Simulation summary

RPBE ΔSCF on r2SCAN+rVV10 geometries predicts that a surface Mo atom (bonded to O and 10 Mo, and to N of the adsorbate; 1.2 Å below the adsorbate-free surface's top heavy atom; one of 2 alike) beside intact adsorbed N2O on Mo(110) surface with a 1/2 ML (2×1) oxygen overlayer in threefold sites (coverage 0.89 × 10¹⁴ cm⁻²) (remark: at best metastable, as a reacted form is lower) has a core-level Mo 3d5/2 binding energy (from the Fermi level, calibrated to one measured line) of 228.01 eV and a core-level Mo 3d5/2 binding-energy shift (relative to the substrate's own line) of 0.11 eV.

PBEsol on HSE06 geometries predicts that C on O's site next to interstitial H in monoclinic HfO2 (space group P21/c) (charge 0, spin 1/2, on the O site with 3 Hf at a mean 2.08 Å, about C1 symmetry, nucleus: Hf with 6 O at 2.08 to 2.21 Å, 1 C at 2.18 Å and 1 H at 2.24 Å, 2.18 Å from the atom with the most spin) (remark: this charge is never the stable one) has a net spin on the atom (in its Voronoi cell) of 0.016 electrons.